According to PBEsol on rescaled r²SCAN geometries, an unsupported (110) film with a thickness of 0.62 nm, made of ScAl2 (Fd-3m) (5 atomic layers, both faces Al-terminated, 300 K, current along [1-10]) (remark: not checked against measurements; functionals differ widely on its moments) has a width-normalised ballistic conductance for a chemical potential shift of -0.2 eV of 4.54 G₀/nm, a width-normalised ballistic conductance for a chemical potential shift of -0.1 eV of 5.15 G₀/nm, a width-normalised ballistic conductance for a chemical potential shift of +0.1 eV of 3.56 G₀/nm and a width-normalised ballistic conductance for a chemical potential shift of +0.2 eV of 3.44 G₀/nm. At the r²SCAN level, a free-standing 0.8 nm thick (10-10) film of Pd2Al3 (P-3m1) (7 atomic layers, both faces Al-terminated, 300 K, current along [0001]) (remark: not checked against measurements) shows a ballistic conductance per unit width of 3.09 G₀/nm, a conductance per unit cross-section in the ballistic limit of 0.297 ×10¹⁵ S/m², a ballistic conductance per unit area normalised by its bulk value of 0.684 and a relative conductivity σ/σ_bulk (constant-τ approximation, same τ for both) of 0.531. At the RPBE on rescaled r²SCAN geometries level, an unsupported (01-11) film with a thickness of 1.87 nm, made of Ta2N (P-3m1) (24 atomic layers, both faces Ta-terminated and cut 0.18 Å above the next N layer, 300 K, current along [2-1-10]) (remark: not checked against measurements) shows a width-normalised ballistic conductance for a chemical potential shift of -0.2 eV of 10.8 G₀/nm, a width-normalised ballistic conductance for a chemical potential shift of -0.1 eV of 12.6 G₀/nm, a width-normalised ballistic conductance for a chemical potential shift of +0.1 eV of 15.0 G₀/nm and a width-normalised ballistic conductance for a chemical potential shift of +0.2 eV of 15.2 G₀/nm. According to RPBE on rescaled r²SCAN geometries, an unsupported (110) film with a thickness of 1.87 nm, made of TaN (Fm-3m) (12 atomic layers, 300 K, current along [1-10]) (remark: not checked against measurements) has a ballistic conductance per unit width of 12.5 G₀/nm, a conductance per unit cross-section in the ballistic limit of 0.513 ×10¹⁵ S/m², a ballistic conductance per unit area normalised by its bulk value of 0.318, a relative conductivity σ/σ_bulk (constant-τ approximation, same τ for both) of 0.164 and a ratio of majority-spin to total ballistic conductance of 53 %. According to r²SCAN, an unsupported (112) film with a thickness of 3.04 nm, made of TaP (I4_1md) (28 atomic layers, unlike faces with the top one Ta-terminated, 300 K, current along [11-1]) (remark: not checked against measurements; magnetic here, unlike the bulk, perhaps spuriously; functionals differ widely on its moments) has a width-normalised ballistic conductance for a chemical potential shift of -0.2 eV of 3.67 G₀/nm, a width-normalised ballistic conductance for a chemical potential shift of -0.1 eV of 3.45 G₀/nm, a width-normalised ballistic conductance for a chemical potential shift of +0.1 eV of 3.98 G₀/nm and a width-normalised ballistic conductance for a chemical potential shift of +0.2 eV of 4.97 G₀/nm. According to PBEsol on rescaled r²SCAN geometries, an unsupported (101) film with a thickness of 1.12 nm, made of Al2Cu (I4/mcm) (18 atomic layers, both faces Al-terminated and cut 0.34 Å above the next Cu layer, with 4.3 H atoms/nm² adsorbed in an ordered layer on the top face, 300 K, current along [010]) (remark: not checked against measurements) has a width-normalised ballistic conductance for a chemical potential shift of -0.2 eV of 8.38 G₀/nm, a width-normalised ballistic conductance for a chemical potential shift of -0.1 eV of 8.45 G₀/nm, a width-normalised ballistic conductance for a chemical potential shift of +0.1 eV of 7.61 G₀/nm and a width-normalised ballistic conductance for a chemical potential shift of +0.2 eV of 7.68 G₀/nm. According to RPBE on rescaled r²SCAN geometries, a free-standing 1.19 nm thick (111) film of Au (Fm-3m) (5 atomic layers, with 6.8 H atoms/nm² adsorbed in an ordered layer on the top face, 300 K, current along [10-1]) (remark: not checked against measurements) has a width-normalised ballistic conductance for a chemical potential shift of -0.2 eV of 9.97 G₀/nm, a width-normalised ballistic conductance for a chemical potential shift of -0.1 eV of 10.0 G₀/nm, a width-normalised ballistic conductance for a chemical potential shift of +0.1 eV of 10.0 G₀/nm and a width-normalised ballistic conductance for a chemical potential shift of +0.2 eV of 10.3 G₀/nm. According to RPBE on rescaled r²SCAN geometries, a free-standing 1.13 nm thick (11-20) film of MoP (P-6m2) (7 atomic layers, with 5.6 H atoms/nm² adsorbed in an ordered layer on the top face, 300 K, current along [1-100]) (remark: not checked against measurements; functionals differ widely on its moments) has a width-normalised ballistic conductance for a chemical potential shift of -0.2 eV of 3.86 G₀/nm, a width-normalised ballistic conductance for a chemical potential shift of -0.1 eV of 3.58 G₀/nm, a width-normalised ballistic conductance for a chemical potential shift of +0.1 eV of 3.70 G₀/nm and a width-normalised ballistic conductance for a chemical potential shift of +0.2 eV of 3.61 G₀/nm.